Computed values

At the HSE06 level, a (010)-oriented In2Al3P4Sb surface (Cm, no. 8) (4.1 Å film) shows an average nearest-neighbor distance ⟨dNN⟩ of 2.368 Å, a geometric slab thickness excluding atomic radii of 3.777 Å and a shortest interatomic distance d_min of 2.284 Å.
According to optB88-vdW, a neutral Pd-site vacancy (V_Pd) (site 3 of 3) in Pd5Au2Ag (Pbam, no. 55) (32-atom cell, from the pure elements) (remark: doubtful: it includes the strain energy of another functional's geometry) has a formation energy E_f of 0.96 eV.
At the r²SCAN level, a neutral O vacancy (next to 1 Mn and 2 Ti) in TiMnO4 (Cccm) (36-atom cell) shows a total spin moment per cell of 18 μB and a maximum local spin moment of 3.202 μB.
According to PBEsol, LaAuCu2 (Cmcm, no. 63) has a ΔHf of -0.37 eV per atom.
At the HSE06 level, a neutral native C interstitial (C_i) in Sc8C2O (C2/m, no. 12) (33-atom cell, from the pure elements) (remark: doubtful: it includes the strain energy of another functional's geometry) shows a formation energy E_f of -2.45 eV.
At the DD-r2SCANH level, ScInCrO6 (Fmm2, no. 42) shows a median optical transition energy of 7.402 eV.
At the r²SCAN level, a (100)-oriented GaAlBAs3 surface (Imm2, no. 44) (5.6 Å film) shows an average nearest-neighbor distance ⟨dNN⟩ of 2.270 Å, a geometric slab thickness excluding atomic radii of 4.500 Å and a shortest interatomic distance d_min of 2.034 Å.
At the optPBE-vdW level, a neutral Ga vacancy (next to 4 Ga, 6 Ti and 2 V) in Ti5VGa6 (Immm) (36-atom cell) shows a density of states within about 0.4 eV of the Fermi energy of 0.752 states/eV per atom.
At the rev-vdW-DF2 level, Ni substituting for Zn in Zn2Al7 (P-31m) (1 in 6) (remark: doubtful) shows a density of states within about 0.4 eV of the Fermi energy of 0.348 states/eV per atom.
At the r²SCAN level, Ni3Co2Pt (Pm, no. 6) shows a ΔHf of -0.03 eV per atom.
According to PBEsol, Ru5Sn7 (I4mm, no. 107) has an elastic stiffness coefficient c44 of 52.83 GPa and a VRH Poisson's ratio of 0.329.
At the HSE06 level, a (110) slab of YScAgCu (about 10 Å thick, with Lu for the outermost Y) shows a work function φ of 3.50 eV.